crystal  symmetry  case  theory  result
cobalt nickel germanide Co4NiGe  P-6m2  -  DFT (r2SCAN)  density of states within about 0.2 eV of the Fermi level 0.965 states/eV per atom; spin polarisation near the Fermi level -63.07 %; largest spin moment on one atom 1.909 μB
Al2AsInP2  P3m1  +3.38% shear, axes [1-100] and [11-20]  HSEsol  calculated band gap 1.15 eV
HfMo2N6Ti2Zr  Pm  -2% isotropic strain within the (001) plane  DFT (r2SCAN)  calculated band gap 0.00 eV
scandium lead tantalum oxide ScPb2TaO6  Pmm2  +2% uniaxial strain parallel to [001]  HSEsol  calculated smallest direct gap 3.699 eV